| Compound | Space group | System | Theory | Remark | Result |
|---|---|---|---|---|---|
| Ga2TeSe | - | nanosheet, two layers, turned 180°, Se over Ga | HSE06@PBE | doubtful | ionisation energy 5.18 eV |
| Sc2TaNbRu4 | #129 | 2 + 2 superlattice | DFT (PBEsol) | - | Debye temperature ΘD from the average sound velocity 425.1 K |
| Al2SeS | - | nanosheet, two layers, parallel, Se over Al | hybrid DFT (HSE06) | - | theoretical electronic band gap 2.51 eV |
| tin ditelluride | - | nanosheet | PBE+D3(BJ) | - | work function 5.00 eV |
| PdPtGe2 | #26 | - | DFT (r2SCAN) | - | density of electronic states g(E) within roughly 0.4 eV on either side of the Fermi level 0.248 states/eV per atom |
| Sn2Ge2SeSTe2 | #99 | 1 + 1 superlattice | PET-OMat-S (machine-learned potential) | - | cell volume per atom 28.4 A^3/atom |
| Zr2CN | #187 | - | DFT (LDA) | doubtful: it includes the strain energy of another functional's geometry | E_f -1.44 eV atom⁻¹ |
| Hf2NbNiSi4 | #6 | - | DFT (PBE) | - | average distance from Hf to its 8 nearest neighbors 2.799 Å |
| LuSbN2F2 | #115 | - | PET-MAD-S 1.6 (machine-learned potential) | - | E_f -1.73 eV atom⁻¹ |
| Sn2GeSiO8 | #82 | - | PBE0@PBE | - | theoretical electronic band gap 4.11 eV |
| MgZnCd2Te4 | #25 | 1 + 1 superlattice | DFT (PBEsol) | - | electron band mass 0.09 m_e |
| Mo6SiGe | Pm-3 | 1 + 1 superlattice | PET-OMat-S (machine-learned potential) | - | E_f -0.24 eV atom⁻¹ |